DFT results

HSE06 (partly with r²SCAN force constants) + T-matrix and Boltzmann transport run on ZnInGaO4 (space group R3m), H on O's site, ordered model, (1 Ga + 3 Zn)-coordinated O site, charge +1, no free-carrier scattering, 1e20 defects/cm³, averaged over directions (remark: the same calculation in r2SCAN missed its lab check on dopants that give free carriers; the defect's scattering is probably a little low; the real, disordered material conducts heat much less well; probably a little high, from the phonon mesh) finished: phonon thermal conductivity degradation (T = 300 K) = 18 %, defect-induced thermal resistivity at 300 K = 8.6 m K/kW